Simulation summary

Crystal & Symmetry & Case & Theory & Remark & Result \\
\hline
HfZrO4 & Pc & W on Hf's site next to interstitial H, net spin 1 μB at charge 0 and 2 μB at charge -1, in a metastable form at charge -1 & DFT-r2SCAN & the host also self-traps holes; such energies were too low in their lab check & vertical emission energy if radiative (hole capture at charge -1) 2.15 eV \\
monoclinic hafnium oxide & - & Ti$_\text{Hf}$–N$_\text{i}$ center, total spin moment of 0 μB in the +3 charge state and 1 μB in the +2 charge state, with a metastable structure in the +3 charge state & HISS & the host also self-traps holes; such values missed their lab check & vertical emission energy if radiative (hole capture at charge +2) 0.15 eV; vertical photoionization energy (hole release from charge +3) 3.22 eV \\
alpha-alumina & - & C$_\text{O}$–H$_\text{i}$ center, total spin moment of 0 μB in the +3 charge state and 1 μB in the +2 charge state, with a metastable structure in the +2 charge state & DFT-HSE06 & it has rearranged away from the named sites; one charge is never the lowest (negative U); such energies were too low in their lab check & vertical emission energy if radiative (electron capture at charge +3) 1.21 eV; vertical photoionization energy (hole release from charge +3) 6.90 eV \\
4H-silicon carbide & P6$_{3}$mc & Mg$_\text{Si}$–v$_\text{Si}$ center, Si_k–Si_k site pair, M(q = 0) = 0 μ_B, M(q = -1) = 1 μ_B, with the q = 0 state metastable & DFT-HSE06 & the same atoms are lower as another defect; may be a broken-symmetry spin state; such energies were too low in their lab check & vertical emission energy if radiative (electron capture at charge 0) 2.09 eV; vertical photoionization energy (electron release from charge -1) 2.79 eV; vertical emission energy if radiative (hole capture at charge -1) 0.35 eV; vertical photoionization energy (hole release from charge 0) 1.05 eV \\